Task: estimate the r²SCAN result for an O atom (bonded to 2 In and 2 Zn; 2.80 Å from the defect) at interstitial H (charge -1; as H on metal; nearest metals Zn at 1.6 Å, Zn at 1.8 Å, Ga at 2.6 Å, Zn at 2.7 Å and In at 3.2 Å) in InGaZnO4 in the amorphous state (remark: such values missed their lab check; a learned potential made the glass; usually not the lowest form at this charge).
Answer: quadrupole coupling C_Q of ¹⁷O 3.51 MHz and field-gradient asymmetry η 0.19

Task: estimate the r²SCAN result for an O atom (bonded to 2 In, 1 Ga and 1 Zn; 3.19 Å from the defect) at an O vacancy (charge 0; the missing O was bonded to 2 In, 1 Ga and 1 Zn; nearest metals In at 1.7 Å, Zn at 1.9 Å, In at 2.5 Å, Ga at 2.6 Å and Zn at 3.5 Å) in amorphous mixed oxide of indium, gallium and zinc in the atomic proportions 4:2:3 (remark: such values missed their lab check; a learned potential made the glass; it may ionize in a larger cell; the sign means little, as η is near 1).
Answer: quadrupole coupling C_Q of ¹⁷O -1.87 MHz and field-gradient asymmetry η 0.90

Task: estimate the HSE06 on r2SCAN geometries result for an O atom (bonded to 4 In; 3.70 Å from the defect) at an O vacancy (charge 0; the missing O was bonded to 3 In; nearest metals In at 2.0 Å, Zn at 2.2 Å, In at 2.4 Å, In at 2.5 Å and In at 2.9 Å) in amorphous mixed oxide of indium, gallium and zinc in the atomic proportions 5:1:3 (remark: such values missed their lab check; a learned potential made the glass; the structure isn't a minimum in HSE06; it may ionize in a larger cell).
Answer: quadrupole coupling C_Q of ¹⁷O 4.30 MHz

Task: estimate the r²SCAN result for an O atom (bonded to 4 In; 3.59 Å from the defect) at interstitial H (charge -1; as a hydroxyl; nearest metals Zn at 2.3 Å, Zn at 2.4 Å, In at 2.5 Å, In at 2.7 Å and In at 3.3 Å) in amorphous In-Ga-Zn oxide (In:Ga:Zn = 2:1:2) (remark: such values missed their lab check; a learned potential made the glass; metals trap two of the electrons, and in HSE06 such forms are almost never as stable as charge +1; includes a lasting rearrangement of the glass).
Answer: quadrupole coupling C_Q of ¹⁷O 2.29 MHz and field-gradient asymmetry η 0.34

Q: What does LAK on r2SCAN geometries give for an O atom (bonded to 2 In and 2 Zn at 1.92 to 2.33 Å) in amorphous mixed oxide of indium, gallium and zinc in the atomic proportions 5:1:6 (defect-free, quenched sample 2) (remark: such values missed their lab check; a learned potential made the glass)?
A: The quadrupole coupling C_Q of ¹⁷O is 0.41 MHz.

Task: estimate the r²SCAN result for an O atom (bonded to 2 Ga and 1 Zn; 2.63 Å from the defect) at an O vacancy holding one H (charge -1; as H on metal; the missing O was bonded to 3 Ga; nearest metals Ga at 1.6 Å, Ga at 1.8 Å, Ga at 2.1 Å, Ga at 3.4 Å and Ga at 3.4 Å) in amorphous Ga-Zn-O with Ga:Zn = 5:1 (remark: such values missed their lab check; a learned potential made the glass; metals trap two of the electrons, and in HSE06 such forms are almost never as stable as charge +1).
Answer: quadrupole coupling C_Q of ¹⁷O 4.31 MHz and field-gradient asymmetry η 0.16

Task: estimate the r²SCAN result for an O atom (bonded to 1 In and 2 Ga; 2.54 Å from the defect) at an O vacancy holding two H (charge 0; as two H on metals; the missing O was bonded to 2 In, 1 Ga and 1 Zn; nearest metals In at 1.6 Å, Ga at 1.8 Å, Zn at 2.7 Å, In at 3.3 Å and Ga at 3.8 Å) in amorphous mixed oxide of indium, gallium and zinc in the atomic proportions 1:3:2 (remark: such values missed their lab check; a learned potential made the glass; the structure isn't a minimum in HSE06; includes a lasting rearrangement of the glass).
Answer: quadrupole coupling C_Q of ¹⁷O -3.62 MHz and field-gradient asymmetry η 0.35

Q: What does HSE06 on r2SCAN geometries give for an O atom (bonded to 4 In; 3.21 Å from the defect) at interstitial H (charge -1; as a hydroxyl; nearest metals In at 2.5 Å, In at 2.5 Å, In at 2.8 Å, In at 3.0 Å and In at 3.1 Å) in amorphous In-Ga-O with In:Ga = 3:1 (remark: such values missed their lab check; a learned potential made the glass; it may ionize in a larger cell; metals trap two of the electrons, and in HSE06 such forms are almost never as stable as charge +1; includes a lasting rearrangement of the glass)?
A: The quadrupole coupling C_Q of ¹⁷O is 2.36 MHz.

Task: estimate the LAK on r2SCAN geometries result for an O atom (bonded to 1 In and 3 Zn; 2.98 Å from the defect) at an O vacancy holding two H (charge +2; as one H on metal and a hydroxyl; the missing O was bonded to 3 In and 1 Zn; nearest metals Zn at 1.9 Å, In at 2.2 Å, In at 2.2 Å, In at 2.7 Å and Zn at 3.3 Å) in amorphous In-Zn oxide (In:Zn = 1:1) (remark: such values missed their lab check; a learned potential made the glass; the structure isn't a minimum in HSE06).
Answer: quadrupole coupling C_Q of ¹⁷O -1.37 MHz

Task: estimate the HSE06 on r2SCAN geometries result for an O atom (bonded to 2 Ga and 1 Zn; 3.89 Å from the defect) at an O vacancy holding two H (charge +2; as one H on metal and a hydroxyl; the missing O was bonded to 1 In and 3 Zn; nearest metals Zn at 1.7 Å, Zn at 2.2 Å, Zn at 2.2 Å, In at 2.5 Å and Zn at 3.0 Å) in amorphous In-Ga-Zn oxide (In:Ga:Zn = 2:1:3) (remark: such values missed their lab check; a learned potential made the glass).
Answer: quadrupole coupling C_Q of ¹⁷O 4.96 MHz

Task: estimate the LAK on r2SCAN geometries result for an O atom (bonded to 2 In and 2 Zn at 1.92 to 2.30 Å) in amorphous mixed oxide of indium, gallium and zinc in the atomic proportions 1:1:2 (defect-free, quenched sample 6) (remark: such values missed their lab check; a learned potential made the glass).
Answer: quadrupole coupling C_Q of ¹⁷O -2.01 MHz

Q: What does LAK on r2SCAN geometries give for an O atom (bonded to 1 Ga and 3 Zn; to 1 Ga and 2 Zn without the defect; 3.05 Å from the defect) at interstitial H (charge -1; as H on metal; nearest metals Zn at 1.6 Å, Zn at 1.7 Å, Zn at 2.9 Å, Ga at 3.0 Å and Zn at 3.2 Å) in amorphous Ga-Zn-O with Ga:Zn = 1:2 (remark: such values missed their lab check; a learned potential made the glass; usually not the lowest form at this charge)?
A: The quadrupole coupling C_Q of ¹⁷O is 2.87 MHz.